Calculated properties

Q: What does rev-vdW-DF2 give for Sc₂Ge₂Te₅ (P3̄m1) ((0001) in-plane biaxial strain of -1.5%)?
A: The lattice parameter a is 4.106 angstrom, the c is 17.25 angstrom, the density is 5.758 g/cm^3, the average distance from each atom to its closest neighbor is 2.901 angstrom, the shortest Sc–neighbor distance in the first coordination shell is 2.831 angstrom and the longest Sc–neighbour distance in the first coordination sphere is 3.048 angstrom.